Simulation summary

pristine β-Si₃N₄(0001), surface Si atom (bonded to 3 N, and to N of the adsorbate; 0.2 Å below the adsorbate-free surface's top heavy atom) beside intact adsorbed SiMe3(NHSiMe3), adsorption density 0.67 nm⁻² by r²SCAN ΔSCF on r²SCAN+rVV10 geometries (remark: its lab check passed, but had no case like this; the surface is metastable, as it has a lower form; at best metastable, as a reacted form is lower) -> Si 2p3/2 binding energy (referenced to the vacuum level of the adsorbate-free surface, calibrated to one measured line) 107.01 eV, Si 2p3/2 core-level shift with respect to the substrate line 0.20 eV, Si 2p3/2 CLS in the initial-state approximation, relative to the substrate peak 0.26 eV, final-state (screening) contribution to the Si 2p3/2 binding energy shift from the substrate line -0.06 eV
clean (1̄11) face of HfO₂ in the monoclinic phase, Si atom (bonded to 4 H, and to O of the surface) of intact adsorbed SiH4, adsorption density 0.76 nm⁻² by HSE06 ΔSCF on r²SCAN+rVV10 geometries (remark: its lab check passed, but had no case like this; at best metastable, as a reacted form is lower) -> Si 2p3/2 binding energy (referenced to the vacuum level of the adsorbate-free surface, calibrated to one measured line) 105.84 eV
Si(111)-2×2 with adatoms plus rest atoms, clean, surface Si atom (bonded to 3 Si, and to Br of the adsorbate; 0.2 Å above the adsorbate-free surface's top heavy atom) beside reacted HBr (split into Br (on Si) and H (on Si)), adsorption density 0.65 nm⁻² by HSE06 ΔSCF on r²SCAN+rVV10 geometries (remark: its lab check passed, but had no case like this; the real surface's full reconstruction is left out; other products may be lower) -> Si 2p3/2 binding energy (referenced to the vacuum level of the adsorbate-free surface, calibrated to one measured line) 105.07 eV, Si 2p3/2 core-level shift with respect to the substrate line 0.97 eV
Cl-terminated Si₀.₅Ge₀.₅(100)-(2×1) (one Cl per dimer atom), Si atom (in SiH3; bonded to 3 H, and to Ge of the surface) of reacted Si2H6 (split into ClH3Si (with Cl from the slab, with no bond to the surface) and SiH3 (on Ge)), adsorption density 0.82 nm⁻² by HSE06 ΔSCF on r²SCAN+rVV10 geometries (remark: its lab check passed, but had no case like this; one random arrangement of the alloy; other products may be lower) -> Si 2p3/2 binding energy (referenced to the vacuum level of the adsorbate-free surface, calibrated to one measured line) 105.58 eV, Si 2p3/2 core-level shift with respect to the substrate line 0.15 eV